a free-standing rutile (P42/mnm) TiO2(101) slab with 6 cation layers (bare) was studied in PBEsol on r2SCAN+rVV10 geometries (remark: not checked against measurements; these methods wrongly put other TiO2 phases below rutile), where its relative energy with respect to the bulk rutile phase (P42/mnm) equals 293.3 meV per cation.